Calculated properties

PBE+D4 run on defect chalcopyrite zinc gallium sulfide [#82] finished: hole mass (harmonic mean over directions) = 0.448 m_e
PBE run on wurtzite BP [P63mc], +0.8% biaxial strain in the (11-20) plane finished: hole mass (harmonic mean over directions) = 0.364 m_e
mBJ run on α-quartz silicon(IV) oxide [#152], -1% (0001) biaxial strain (remark: doubtful) finished: hole mass (harmonic mean over directions) = 4.088 m_e
mBJ run on Ca2PI [#166] finished: hole mass (harmonic mean over directions) = 0.921 m_e
PBE+D3(BJ) run on MgHgS2 [P-4m2] finished: hole mass (harmonic mean over directions) = 0.343 m_e
PBEsol run on BAlN2 [R-3m] finished: hole mass (harmonic mean over directions) = 0.680 m_e
PBE run on scandium aluminum gallium nitride ScAlGaN3 [#156] finished: hole mass (harmonic mean over directions) = 0.695 m_e
PBE run on calcium zinc nitride Ca2ZnN2 [#139] finished: hole mass (harmonic mean over directions) = 0.789 m_e
PBE run on t-zirconium(IV) oxide, uniaxial strain ∥ [110]: +3%, transverse dimensions constant (remark: doubtful) finished: hole mass (harmonic mean over directions) = 1.418 m_e
PBE+D3(BJ) run on MgZn2Se2Te [P3m1], on the lattice of CdZn2Se2Te finished: hole mass (harmonic mean over directions) = 0.245 m_e
AM05 run on half-Heusler NiScSb finished: hole mass (harmonic mean over directions) = 0.355 m_e
revPBE run on CdBeSSe [#156], -2.25% biaxial strain parallel to (0001), zero out-of-plane strain finished: hole mass (harmonic mean over directions) = 0.384 m_e